When a Nb substitutional on Ba (Nb<sub>Ba</sub>) in tetragonal perovskite BaTiO<sub>3</sub> is calculated with r²SCAN (remark: the perfect host is probably unstable at 0 K), the nearest-neighbour Nb–O distance, charge state +3 is 1.92 Å, the displacement of Nb from the lattice site in charge state +3 is 0.98 Å, the nearest-neighbour Nb–O distance, charge state +2 is 1.97 Å and the displacement of Nb from the lattice site in charge state +2 is 0.94 Å.